Simulation summary

Within rev-vdW-DF2//r²SCAN+rVV10, the reaction O-Mg(EtCp)* + O3 → O-Mg(EtCpO3)* (oxidant's insertion; following O-H* + Mg(EtCp)2 → O-Mg(EtCp)* + EtCpH; the grafted Mg is bonded to one O and one OH of the surface) on SiO2(101) surface (α-cristobalite) bearing 4.9 OH/nm² as single silanols (surface cell area 1.63 nm²) (remark: not checked against measurements) is found to have an E_ads before reaction (negative = bound) of -0.57 eV, an energy change on going from the separated reactants to the product of -1.08 eV and a best-site reaction energy, separated reactants to product (best of the sites found) of -1.15 eV.